Simulation summary

Q: What does ωB97M-V/SMD//B3LYP-D4 with no outer waters give for Pb(C2H7NO)2(H2O)²⁺ (aq) (roughly square pyramidal, singlet, ligand bound by 2 alcohol OH and 2 amine N, protonated at coordinated alcohol O ×2; ligand, in any protonation state: ethanolamine)?
A: The lowest Wiberg bond order from Pb to the ligand's amine N is 0.36, the highest Wiberg bond order from Pb to the ligand's amine N is 0.40, the lowest Wiberg bond order from Pb to the ligand's alcohol OH is 0.18, the highest Wiberg bond order from Pb to the ligand's alcohol OH is 0.21 and the Wiberg bond order from Pb to water is 0.14.